Computed values

Compound	Symmetry	System	Theory	Remark	Result
Ru2Al3	I4/mmm, No. 139	Cr solute, Δμ_i ≤ 0 and vacancy E_f ≥ 0 as the only bounds on the rich limits, no limits from other compounds	PBEsol on r2SCAN geometries	the same calculation in r2SCAN missed its lab check; this route is in doubt	activation energy for Ru-vacancy-mediated diffusion at equilibrium under Ru-rich conditions, referenced to the most stable site 6.50 eV; activation energy for Al-vacancy-mediated diffusion at equilibrium under Ru-rich conditions, referenced to the most stable site 2.63 eV; activation energy for Ru-vacancy-mediated diffusion at equilibrium under Al-rich conditions, referenced to the most stable site 3.83 eV; activation energy for Al-vacancy-mediated diffusion at equilibrium under Al-rich conditions, referenced to the most stable site 5.55 eV
ruthenium monosilicide (RuSi)	Pm-3m, No. 221	Ni solute, Δμ_i ≤ 0 and vacancy E_f ≥ 0 as the only bounds on the rich limits, no limits from other compounds	optB86b-vdW on r2SCAN geometries	the same calculation in r2SCAN missed its lab check; this route is in doubt	activation energy for Ru-vacancy-mediated diffusion at equilibrium under Ru-rich conditions, referenced to the most stable site 5.02 eV; activation energy for Ru-vacancy-mediated diffusion at equilibrium under Si-rich conditions, referenced to the most stable site 3.89 eV